DFT results

Compound & System & Method & Mean Born effective charge of Pr [e] & Mean Born effective charge of Zr [e] & Mean Born effective charge of O [e] \\
\hline
monoclinic P21/c ZrO$_{2}$ with 12.5% cation-site Pr doping and 3.12% of O sites vacant for charge compensation & zero stress, one Zr$_{28}$Pr$_{4}$O$_{62}$ special quasirandom structure (SQS) & r²SCAN+rVV10 & 4.16 & 5.25 & -2.64 \\